DFT results

DFT-r2SCAN run on neptunium nickel boride (NpNiB₄) (No. 139) (remark: the magnetic order is undecided) finished: net magnetic moment μ = 0.61 Bohr magnetons per atom
DFT-HSE06 run on calcite-type strontium carbonate (No. 167) finished: net magnetic moment μ = 0.00 Bohr magnetons per atom
DFT-PBE run on Hg (P63/mmc) finished: net magnetic moment μ = 0.00 Bohr magnetons per atom
r2SCAN+U run on zircon-type cerium orthovanadate (remark: the magnetic order is undecided) finished: net magnetic moment μ = 0.17 Bohr magnetons per atom
DFT-PBEsol run on bismuth mercury fluoride (Bi₂HgF₈) (No. 166) finished: net magnetic moment μ = 0.00 Bohr magnetons per atom
DFT-r2SCAN run on copper cobalt oxide (Cu₂CoO₄) (No. 227) finished: net magnetic moment μ = 0.10 Bohr magnetons per atom
r2SCANh run on AlSbTe (I-4m2) finished: net magnetic moment μ = 0.00 Bohr magnetons per atom
DFT-PBE run on Cs2RuO2Cl4 (I4/mmm) finished: net magnetic moment μ = 0.00 Bohr magnetons per atom
DFT-PBE run on BaSn (Pm-3m) finished: net magnetic moment μ = 0.00 Bohr magnetons per atom
r2SCAN+U run on lanthanum manganese oxide (La₂MnO₄) (No. 139) (remark: the magnetic order is undecided) finished: net magnetic moment μ = 0.00 Bohr magnetons per atom
r2SCAN+D4 run on mercury arsenide (HgAs₂) (No. 164) finished: net magnetic moment μ = 0.00 Bohr magnetons per atom
DFT-r2SCAN run on AuIn (P63/mmc) finished: net magnetic moment μ = 0.00 Bohr magnetons per atom
DFT-r2SCAN run on Cs2NiSb2 (I4/mmm) (remark: the magnetic order is undecided) finished: net magnetic moment μ = 0.03 Bohr magnetons per atom
DFT-PBEsol run on lithium mercury molybdenum oxide (LiHgMoO₄) (No. 2) finished: net magnetic moment μ = 0.00 Bohr magnetons per atom
r2SCAN+U run on CoGeO₃ (cobalt metagermanate) (No. 163) finished: net magnetic moment μ = 0.00 Bohr magnetons per atom
DFT-r2SCAN run on cerium vanadium boride (CeVB₃) (No. 11) finished: net magnetic moment μ = 0.00 Bohr magnetons per atom